Relaxed structures from a DFT study of Os on Pt's site at the 1/2⟨110⟩ 60° dislocation in Pt (Fm-3m)

They can include metastable forms and reference structures, such as a clean host or a free molecule. Learned potentials proposed many of the starting structures, and made any amorphous part.

The defect in the dipole's cell (OsPt629), relaxed in PBEsol with the first 426 atoms held:
630
Lattice="42.2779 0 -0.6929 1.1936 27.1104 0.6847 0 0 8.3149" pbc="T T T"
Pt 24.826 0.915 -0.37
Pt 19.886 1.14 -0.294
Pt 26.504 3.087 -0.287
Pt 14.929 1.365 -0.198
Pt 28.166 5.28 -0.194
Pt 23.306 5.441 -0.23
Pt 25.012 7.633 -0.173
Pt 39.349 7.726 -0.17
Pt 31.406 2.979 -0.138
Pt 41.211 3.319 -0.053
Pt 33.006 5.25 -0.098
Pt 37.839 5.403 -0.083
Pt 29.799 7.508 -0.136
Pt 34.577 7.553 -0.115
Pt 26.667 9.852 -0.117
Pt 36.293 3.096 -0.031
Pt 23.578 12.271 -0.046
Pt 20.491 14.74 0.061
Pt 22.11 16.962 0.119
Pt 6.497 8.136 0.16
Pt 23.827 19.183 0.162
Pt 19.104 19.406 0.208
Pt 20.867 21.591 0.25
Pt 3.283 10.302 0.276
Pt 22.611 23.738 0.27
Pt 24.325 25.874 0.278
Pt 1.832 7.935 0.397
Pt 19.376 26.111 0.375
Pt 3.902 3.552 0.641
Pt 0.425 5.613 0.55
Pt 2.385 1.282 0.67
Pt 5.384 5.79 0.67
Pt 7.409 1.505 0.841
Pt 27.291 0.828 1.023
Pt 22.359 1.022 1.047
Pt 17.409 1.259 1.143
Pt 24.053 3.176 1.091
Pt 12.444 1.446 1.191
Pt 28.954 3.017 1.151
Pt 19.124 3.394 1.151
Pt 9.064 3.68 1.159
Pt 30.59 5.237 1.244
Pt 25.738 5.352 1.16
Pt 20.866 5.542 1.173
Pt 15.929 5.752 1.247
Pt 27.405 7.556 1.227
Pt 22.625 7.728 1.214
Pt 41.734 7.829 1.162
Pt 33.849 3.011 1.324
Pt 14.135 3.605 1.255
Pt 35.419 5.313 1.308
Pt 40.266 5.507 1.277
Pt 10.762 5.854 1.346
Pt 32.19 7.507 1.269
Pt 36.963 7.631 1.253
Pt 17.899 7.949 1.26
Pt 13.284 8.148 1.343
Pt 24.306 9.941 1.27
Pt 19.616 10.17 1.302
Pt 25.925 12.167 1.324
Pt 42.171 1.156 1.377
Pt 38.747 3.204 1.353
Pt 8.763 8.133 1.436
Pt 14.958 10.408 1.369
Pt 21.236 12.392 1.36
Pt 16.558 12.638 1.411
Pt 22.828 14.614 1.423
Pt 2.049 26.11 1.411
Pt 7.009 26.345 1.436
Pt 10.299 10.499 1.458
Pt 11.866 12.784 1.473
Pt 18.149 14.861 1.467
Pt 13.451 15.044 1.499
Pt 8.742 15.061 1.545
Pt 19.773 17.083 1.526
Pt 15.062 17.283 1.539
Pt 10.327 17.362 1.539
Pt 7.154 19.589 1.536
Pt 3.893 21.74 1.505
Pt 8.726 21.892 1.52
Pt 5.439 24.047 1.453
Pt 5.625 10.413 1.583
Pt 7.17 12.741 1.56
Pt 4.032 14.919 1.631
Pt 5.595 17.263 1.58
Pt 21.477 19.298 1.577
Pt 16.719 19.502 1.596
Pt 11.931 19.631 1.558
Pt 23.322 21.483 1.603
Pt 13.566 21.857 1.617
Pt 25.098 23.625 1.606
Pt 10.327 24.161 1.561
Pt 4.186 8.041 1.68
Pt 0.937 10.184 1.742
Pt 2.468 12.557 1.679
Pt 18.426 21.693 1.653
Pt 20.14 23.853 1.695
Pt 15.229 24.049 1.711
Pt 21.849 25.993 1.715
Pt 11.971 26.372 1.709
Pt 16.908 26.219 1.792
Pt 2.878 5.714 1.933
Pt 1.406 3.435 2.005
Pt 4.893 1.414 2.082
Pt 6.46 3.672 2.175
Pt 24.826 0.915 2.402
Pt 19.886 1.14 2.478
Pt 9.943 1.492 2.474
Pt 26.504 3.087 2.484
Pt 21.594 3.28 2.498
Pt 23.306 5.441 2.541
Pt 14.929 1.365 2.573
Pt 31.406 2.979 2.634
Pt 16.637 3.508 2.587
Pt 28.166 5.28 2.577
Pt 18.411 5.65 2.59
Pt 8.079 5.824 2.644
Pt 29.799 7.508 2.636
Pt 25.012 7.633 2.599
Pt 39.349 7.726 2.602
Pt 20.252 7.835 2.617
Pt 36.293 3.096 2.741
Pt 41.211 3.319 2.719
Pt 11.615 3.668 2.662
Pt 33.006 5.25 2.674
Pt 37.839 5.403 2.688
Pt 13.394 5.828 2.683
Pt 34.577 7.553 2.657
Pt 15.576 8.061 2.684
Pt 26.667 9.852 2.654
Pt 21.955 10.049 2.667
Pt 17.285 10.295 2.717
Pt 23.578 12.271 2.726
Pt 11.017 8.177 2.773
Pt 12.629 10.482 2.798
Pt 18.898 12.518 2.77
Pt 14.214 12.732 2.826
Pt 20.491 14.74 2.833
Pt 2.986 23.939 2.84
Pt 4.534 26.236 2.789
Pt 6.497 8.136 2.932
Pt 7.97 10.47 2.898
Pt 9.519 12.784 2.899
Pt 15.803 14.967 2.87
Pt 11.096 15.078 2.904
Pt 22.11 16.962 2.891
Pt 17.423 17.193 2.923
Pt 7.96 17.331 2.938
Pt 12.695 17.344 2.923
Pt 23.827 19.183 2.934
Pt 4.767 19.512 2.939
Pt 9.541 19.634 2.925
Pt 6.312 21.83 2.886
Pt 11.142 21.902 2.95
Pt 7.883 24.131 2.87
Pt 9.486 26.403 2.935
Pt 3.283 10.302 3.048
Pt 4.817 12.664 3.001
Pt 6.387 15.004 2.968
Pt 19.104 19.406 2.98
Pt 14.325 19.58 2.967
Pt 20.867 21.591 3.021
Pt 15.994 21.783 3.035
Pt 22.611 23.738 3.042
Pt 12.779 24.121 3.044
Pt 24.325 25.874 3.05
Pt 17.681 23.958 3.103
Pt 19.376 26.111 3.147
Pt 1.832 7.935 3.169
Pt 14.443 26.308 3.173
Pt 0.425 5.613 3.322
Pt 2.385 1.282 3.441
Pt 3.902 3.552 3.412
Pt 5.385 5.79 3.442
Pt 7.409 1.505 3.613
Pt 27.291 0.828 3.794
Pt 22.359 1.022 3.818
Pt 17.409 1.259 3.915
Pt 28.954 3.017 3.923
Pt 24.053 3.176 3.863
Pt 19.124 3.394 3.923
Pt 9.064 3.68 3.931
Pt 25.738 5.352 3.931
Pt 20.866 5.543 3.944
Pt 41.734 7.829 3.933
Pt 12.444 1.446 3.963
Pt 14.135 3.605 4.027
Pt 30.59 5.237 4.016
Pt 40.266 5.507 4.048
Pt 15.929 5.752 4.018
Pt 32.19 7.507 4.04
Pt 27.405 7.556 3.998
Pt 36.963 7.631 4.025
Pt 22.625 7.728 3.986
Pt 17.9 7.949 4.032
Pt 24.306 9.941 4.042
Pt 42.171 1.156 4.149
Pt 33.849 3.011 4.096
Pt 38.747 3.204 4.125
Pt 35.419 5.313 4.079
Pt 10.763 5.854 4.118
Pt 13.284 8.148 4.114
Pt 19.616 10.17 4.074
Pt 14.958 10.408 4.14
Pt 25.925 12.167 4.095
Pt 21.236 12.392 4.132
Pt 8.763 8.133 4.208
Pt 10.299 10.499 4.23
Pt 16.558 12.638 4.183
Pt 11.866 12.784 4.245
Pt 22.828 14.614 4.195
Pt 18.149 14.861 4.239
Pt 5.439 24.047 4.225
Pt 2.049 26.11 4.182
Pt 7.009 26.345 4.208
Pt 7.17 12.741 4.331
Pt 13.451 15.044 4.271
Pt 8.742 15.061 4.316
Pt 19.773 17.083 4.298
Pt 15.062 17.283 4.311
Pt 10.327 17.362 4.311
Pt 21.477 19.298 4.349
Pt 7.153 19.589 4.308
Pt 11.931 19.631 4.33
Pt 3.893 21.74 4.277
Pt 8.726 21.892 4.292
Pt 10.327 24.161 4.332
Pt 5.625 10.413 4.355
Pt 2.468 12.557 4.45
Pt 4.032 14.919 4.403
Pt 5.595 17.263 4.352
Pt 16.719 19.502 4.367
Pt 23.322 21.483 4.375
Pt 18.426 21.693 4.425
Pt 13.566 21.857 4.389
Pt 25.097 23.625 4.377
Pt 4.186 8.041 4.452
Pt 0.937 10.184 4.514
Pt 20.14 23.853 4.467
Pt 15.229 24.049 4.482
Pt 21.849 25.992 4.487
Pt 11.971 26.372 4.48
Pt 16.908 26.219 4.564
Pt 2.878 5.714 4.705
Pt 1.406 3.435 4.777
Pt 4.894 1.414 4.854
Pt 6.46 3.672 4.947
Pt 24.826 0.915 5.174
Pt 19.886 1.14 5.25
Pt 9.943 1.492 5.246
Pt 14.929 1.365 5.345
Pt 26.504 3.087 5.256
Pt 21.594 3.28 5.27
Pt 28.166 5.28 5.349
Pt 23.306 5.441 5.313
Pt 31.406 2.979 5.406
Pt 16.638 3.508 5.359
Pt 11.615 3.668 5.433
Pt 33.006 5.25 5.445
Pt 18.412 5.65 5.362
Pt 8.079 5.824 5.416
Pt 29.799 7.508 5.408
Pt 25.012 7.633 5.37
Pt 34.577 7.553 5.428
Pt 39.349 7.726 5.373
Pt 20.252 7.835 5.389
Pt 26.667 9.852 5.426
Pt 21.955 10.049 5.439
Pt 36.293 3.096 5.513
Pt 41.211 3.319 5.491
Pt 37.839 5.403 5.46
Pt 13.394 5.828 5.455
Pt 15.576 8.061 5.456
Pt 11.017 8.177 5.545
Pt 17.285 10.295 5.489
Pt 23.578 12.271 5.498
Pt 18.898 12.518 5.542
Pt 12.629 10.482 5.569
Pt 14.214 12.732 5.597
Pt 20.491 14.74 5.604
Pt 15.803 14.967 5.641
Pt 2.986 23.939 5.612
Pt 7.883 24.131 5.642
Pt 4.534 26.236 5.56
Pt 6.497 8.136 5.703
Pt 7.97 10.47 5.67
Pt 9.519 12.784 5.67
Pt 6.387 15.004 5.739
Pt 11.096 15.078 5.675
Pt 22.11 16.962 5.663
Pt 17.423 17.193 5.695
Pt 7.96 17.331 5.71
Pt 12.695 17.344 5.695
Pt 23.827 19.183 5.705
Pt 4.767 19.512 5.711
Pt 9.541 19.634 5.697
Pt 14.325 19.58 5.739
Pt 6.312 21.83 5.658
Pt 11.142 21.902 5.722
Pt 9.486 26.403 5.706
Pt 3.283 10.302 5.819
Pt 4.817 12.664 5.772
Pt 19.104 19.406 5.751
Pt 20.867 21.591 5.793
Pt 15.994 21.783 5.807
Pt 22.61 23.738 5.813
Pt 12.779 24.121 5.815
Pt 24.325 25.874 5.822
Pt 1.832 7.935 5.94
Pt 17.68 23.958 5.875
Pt 19.376 26.111 5.919
Pt 14.443 26.308 5.944
Pt 0.425 5.613 6.093
Pt 2.385 1.282 6.213
Pt 3.902 3.552 6.184
Pt 5.385 5.79 6.213
Pt 7.409 1.505 6.384
Pt 27.291 0.828 6.566
Pt 22.359 1.022 6.59
Pt 24.053 3.176 6.634
Pt 17.409 1.259 6.687
Pt 12.444 1.446 6.735
Pt 28.954 3.017 6.695
Pt 19.124 3.394 6.695
Pt 9.064 3.68 6.702
Pt 25.738 5.352 6.703
Pt 20.866 5.543 6.716
Pt 41.734 7.829 6.705
Pt 14.135 3.605 6.798
Pt 30.59 5.237 6.788
Pt 40.266 5.507 6.82
Pt 15.929 5.752 6.79
Pt 32.19 7.507 6.812
Pt 27.405 7.556 6.77
Pt 36.963 7.631 6.797
Pt 22.625 7.728 6.758
Pt 17.9 7.949 6.803
Pt 24.306 9.941 6.814
Pt 19.616 10.17 6.846
Pt 42.171 1.156 6.921
Pt 33.849 3.011 6.867
Pt 38.747 3.204 6.897
Pt 35.419 5.313 6.851
Pt 10.762 5.854 6.889
Pt 13.284 8.148 6.886
Pt 14.958 10.408 6.912
Pt 25.925 12.167 6.867
Pt 21.236 12.392 6.904
Pt 8.763 8.133 6.98
Pt 10.299 10.499 7.002
Pt 16.558 12.638 6.954
Pt 11.866 12.784 7.017
Pt 22.828 14.614 6.966
Pt 18.149 14.861 7.011
Pt 13.451 15.044 7.042
Pt 3.893 21.74 7.048
Pt 5.439 24.047 6.996
Pt 2.049 26.11 6.954
Pt 7.009 26.345 6.979
Pt 5.625 10.413 7.126
Pt 7.17 12.741 7.103
Pt 8.742 15.061 7.088
Pt 19.773 17.083 7.07
Pt 5.595 17.263 7.123
Pt 15.062 17.283 7.083
Pt 10.327 17.362 7.083
Pt 21.477 19.298 7.12
Pt 16.719 19.502 7.139
Pt 7.153 19.589 7.08
Pt 11.931 19.631 7.101
Pt 23.322 21.483 7.147
Pt 8.726 21.892 7.063
Pt 25.097 23.625 7.149
Pt 10.327 24.161 7.104
Pt 4.186 8.041 7.224
Pt 2.468 12.557 7.222
Pt 4.032 14.919 7.174
Pt 18.426 21.693 7.196
Pt 13.566 21.857 7.16
Pt 20.14 23.853 7.239
Pt 0.937 10.184 7.286
Pt 15.229 24.049 7.254
Pt 21.849 25.992 7.259
Pt 16.908 26.219 7.336
Pt 11.971 26.372 7.252
Pt 1.406 3.435 7.549
Pt 2.878 5.714 7.477
Pt 4.893 1.414 7.625
Pt 6.46 3.672 7.718
Pt 9.943 1.492 8.018
Pt 21.594 3.28 8.042
Pt 16.637 3.508 8.131
Pt 18.411 5.65 8.134
Pt 11.615 3.668 8.205
Pt 8.079 5.824 8.187
Pt 13.393 5.828 8.227
Pt 20.252 7.835 8.16
Pt 15.576 8.061 8.227
Pt 21.955 10.049 8.211
Pt 11.017 8.177 8.317
Pt 17.285 10.295 8.261
Pt 12.629 10.482 8.341
Pt 18.898 12.518 8.314
Pt 4.533 26.236 8.332
Pt 7.97 10.47 8.442
Pt 14.214 12.732 8.369
Pt 9.519 12.784 8.442
Pt 15.803 14.967 8.413
Pt 11.096 15.078 8.447
Pt 6.312 21.83 8.429
Pt 2.986 23.939 8.384
Pt 7.883 24.131 8.414
Pt 4.817 12.664 8.544
Pt 6.387 15.004 8.511
Pt 17.423 17.193 8.467
Pt 7.96 17.331 8.482
Pt 12.695 17.344 8.467
Pt 4.767 19.512 8.483
Pt 9.541 19.634 8.468
Pt 14.325 19.58 8.511
Pt 11.142 21.902 8.493
Pt 9.485 26.403 8.478
Pt 15.994 21.783 8.578
Pt 17.68 23.958 8.647
Pt 12.779 24.121 8.587
Pt 14.443 26.308 8.716
Pt 29.761 0.766 -0.287
Pt 40.859 10.074 -0.265
Pt 42.397 12.442 -0.336
Pt 39.259 14.59 -0.262
Pt 36.135 9.884 -0.161
Pt 37.695 12.235 -0.211
Pt 31.404 9.777 -0.119
Pt 28.277 12.092 -0.079
Pt 32.987 12.082 -0.128
Pt 29.86 14.35 -0.058
Pt 34.556 14.413 -0.146
Pt 34.724 0.798 -0.012
Pt 39.687 1.035 0.012
Pt 25.168 14.496 0.009
Pt 31.423 16.633 -0.045
Pt 26.767 16.728 0.049
Pt 28.444 18.989 0.072
Pt 31.021 21.277 0.058
Pt 25.812 21.384 0.173
Pt 27.606 23.529 0.161
Pt 29.294 25.688 0.227
Pt 32.687 23.455 0.252
Pt 34.325 25.638 0.581
Pt 36.362 21.38 0.77
Pt 37.843 23.6 0.79
Pt 42.802 23.824 0.783
Pt 39.354 25.866 0.755
Pt 41.312 21.528 0.879
Pt 39.891 19.21 1.025
Pt 40.047 12.331 1.114
Pt 41.605 14.702 1.06
Pt 38.439 16.857 1.136
Pt 38.499 9.971 1.179
Pt 35.345 12.149 1.22
Pt 36.904 14.509 1.179
Pt 35.239 19.029 1.204
Pt 32.247 0.739 1.26
Pt 29.035 9.793 1.27
Pt 33.772 9.812 1.253
Pt 30.633 12.059 1.287
Pt 32.206 14.352 1.288
Pt 33.752 16.668 1.289
Pt 37.201 0.909 1.407
Pt 27.512 14.403 1.364
Pt 29.094 16.655 1.389
Pt 30.716 18.957 1.402
Pt 24.44 16.838 1.474
Pt 26.148 19.074 1.504
Pt 28.359 21.31 1.5
Pt 33.666 21.32 1.547
Pt 30.132 23.465 1.519
Pt 2.382 19.417 1.589
Pt 26.807 25.769 1.617
Pt 0.868 17.069 1.683
Pt 31.79 25.651 1.717
Pt 35.275 23.484 2.026
Pt 36.844 25.734 2.117
Pt 41.842 25.987 2.125
Pt 40.332 23.708 2.194
Pt 42.281 19.312 2.339
Pt 38.857 21.43 2.271
Pt 42.397 12.442 2.436
Pt 40.787 16.962 2.445
Pt 29.761 0.767 2.486
Pt 40.858 10.075 2.507
Pt 39.252 14.592 2.507
Pt 37.526 19.113 2.513
Pt 36.136 9.885 2.61
Pt 32.989 12.08 2.644
Pt 37.697 12.228 2.558
Pt 34.557 14.405 2.626
Pt 36.093 16.749 2.6
Pt 31.405 9.777 2.653
Pt 28.277 12.092 2.693
Pt 29.858 14.351 2.715
Pt 31.421 16.637 2.724
Pt 32.978 19.003 2.727
Pt 34.724 0.798 2.761
Pt 39.685 1.033 2.784
Pt 25.168 14.496 2.78
Pt 26.766 16.727 2.82
Pt 28.434 18.989 2.842
Pt 30.985 21.277 2.83
Pt 25.807 21.382 2.944
Pt 1.467 21.636 2.918
Pt 27.604 23.529 2.931
Pt 3.23 17.173 3.01
Pt 32.67 23.468 3.029
Pt 29.293 25.688 2.999
Pt 1.678 14.814 3.075
Pt 34.325 25.641 3.356
Pt 36.344 21.361 3.529
Pt 39.35 25.862 3.527
Pt 41.305 21.525 3.648
Pt 37.833 23.592 3.562
Pt 42.799 23.821 3.556
Pt 41.604 14.702 3.829
Pt 39.887 19.208 3.796
Pt 40.048 12.331 3.884
Pt 38.438 16.85 3.91
Pt 32.247 0.737 4.033
Pt 29.035 9.793 4.041
Pt 33.772 9.813 4.025
Pt 38.498 9.97 3.954
Pt 35.344 12.146 3.992
Pt 36.905 14.501 3.961
Pt 33.747 16.67 4.048
Pt 30.633 12.059 4.058
Pt 27.512 14.403 4.136
Pt 32.206 14.353 4.059
Pt 35.218 19.022 4.052
Pt 37.199 0.908 4.178
Pt 29.094 16.654 4.161
Pt 24.44 16.838 4.246
Pt 30.717 18.953 4.171
Pt 26.149 19.074 4.279
Pt 28.342 21.308 4.272
Pt 33.642 21.326 4.307
Pt 30.125 23.465 4.294
Pt 2.383 19.417 4.363
Pt 26.807 25.768 4.389
Pt 0.867 17.068 4.454
Pt 31.79 25.645 4.492
Pt 35.279 23.467 4.798
Pt 36.844 25.727 4.891
Pt 41.837 25.984 4.896
Pt 38.844 21.422 5.042
Pt 40.317 23.702 4.966
Pt 42.27 19.313 5.108
Pt 42.397 12.442 5.207
Pt 40.79 16.959 5.215
Pt 29.762 0.764 5.258
Pt 40.859 10.074 5.279
Pt 37.695 12.233 5.328
Pt 39.258 14.588 5.278
Pt 37.52 19.098 5.298
Pt 31.404 9.777 5.424
Pt 36.135 9.883 5.382
Pt 32.987 12.082 5.417
Pt 34.555 14.408 5.398
Pt 36.084 16.759 5.382
Pt 34.723 0.796 5.532
Pt 28.277 12.091 5.464
Pt 29.861 14.35 5.487
Pt 31.424 16.637 5.495
Pt 32.984 19.015 5.525
Pt 39.686 1.034 5.555
Pt 25.168 14.496 5.552
Pt 26.767 16.729 5.592
Pt 28.446 18.988 5.612
Pt 30.972 21.276 5.601
Pt 25.807 21.384 5.717
Pt 1.464 21.635 5.689
Pt 27.603 23.528 5.704
Pt 1.677 14.814 5.847
Pt 3.229 17.173 5.782
Pt 32.68 23.444 5.811
Pt 29.292 25.687 5.771
Pt 34.324 25.633 6.126
Pt 36.316 21.288 6.311
Pt 37.818 23.574 6.337
Pt 42.798 23.823 6.326
Pt 39.349 25.864 6.298
Pt 41.305 21.529 6.418
Pt 41.606 14.702 6.602
Pt 39.892 19.207 6.567
Pt 38.497 9.974 6.724
Pt 40.047 12.331 6.656
Pt 36.907 14.493 6.73
Pt 38.45 16.839 6.681
Pt 32.247 0.736 6.803
Pt 29.033 9.79 6.813
Pt 33.771 9.813 6.796
Pt 30.63 12.054 6.83
Pt 35.342 12.146 6.764
Pt 32.209 14.357 6.831
Pt 33.754 16.689 6.82
Os 35.242 18.941 6.785
Pt 37.2 0.908 6.95
Pt 27.512 14.403 6.907
Pt 29.094 16.654 6.932
Pt 30.709 18.957 6.949
Pt 24.44 16.839 7.017
Pt 26.152 19.075 7.049
Pt 28.352 21.307 7.046
Pt 2.379 19.417 7.133
Pt 33.71 21.267 7.087
Pt 30.129 23.462 7.067
Pt 0.867 17.07 7.226
Pt 26.807 25.768 7.161
Pt 31.793 25.641 7.261
Pt 35.28 23.467 7.56
Pt 40.328 23.711 7.734
Pt 36.843 25.728 7.659
Pt 41.841 25.988 7.667
Pt 38.866 21.435 7.815
Pt 42.271 19.314 7.882
Pt 40.792 16.96 7.991
Pt 37.522 19.129 8.036
Pt 36.091 16.783 8.131
Pt 32.987 18.979 8.252
Pt 1.465 21.636 8.46
Pt 1.678 14.814 8.619
Pt 3.23 17.173 8.553
